First-principles data

At the DFT (r2SCAN) level, the (001) facet of MoCo2B4 in Immm (12.4-Å-thick slab) shows a mean nearest-neighbour distance of 1.926 Å, a film thickness t from the outermost nuclear positions of 10.60 Å and a minimum interatomic distance of 1.783 Å.

According to DFT (PBE), the (11-20) facet of InGaSb2 in P3m1 (4.5-Å-thick slab) has a mean nearest-neighbour distance of 2.688 Å, a film thickness t from the outermost nuclear positions of 3.055 Å and a minimum interatomic distance of 2.643 Å.